## gaseous Al3(OMe)3Cl6 in the saturated vapor over solid Al3(OMe)3Cl6, P21/c molecular crystal with 4 formula units in the primitive unit cell
r²SCAN+rVV10//rev-vdW-DF2 results
remark: the same calculation in rev-vdW-DF2 missed its lab check on differences between like compounds; melting and decomposition are ignored
mole fraction (at the temperature where the vapor pressure is 1 Torr): 1

## gaseous In2(C7H10F6NO2)2(Me)4 in the saturated vapor over solid In2(C7H10F6NO2)2(Me)4 (C7H10F6NO2 has SMILES COCCNCC([O-])(C(F)(F)F)C(F)(F)F), P21/c molecular crystal with 2 formula units in the primitive unit cell
r²SCAN+rVV10//rev-vdW-DF2 results
remark: the same calculation in rev-vdW-DF2 missed its lab check on differences between like compounds; melting and decomposition are ignored
mole fraction (at the temperature where the vapor pressure is 1 Torr): 0.0057

## gaseous ZnC10H20N2S4 in the saturated vapor over solid Zn2(S2CNEt2)4, molecular crystal, space group P21/c, 2 formula units per primitive cell
r²SCAN-D4//rev-vdW-DF2 results
remark: the same calculation in rev-vdW-DF2 missed its lab check on differences between like compounds; melting and decomposition are ignored; this method overstates metal-organics' vapor pressures, on average over tenfold
mole fraction (at the temperature where the vapor pressure is 1 Torr): 1

## gaseous Al2(OSiMe3)2Cl4 in the saturated vapor over solid Al2(OSiMe3)2Cl4, P21/c molecular crystal with 2 formula units in the primitive unit cell
PBE0-D4//rev-vdW-DF2 results
remark: the same calculation in rev-vdW-DF2 missed its lab check on differences between like compounds; melting and decomposition are ignored; this method overstates metal-organics' vapor pressures, on average over tenfold
mole fraction (at the temperature where the vapor pressure is 1 Torr): 1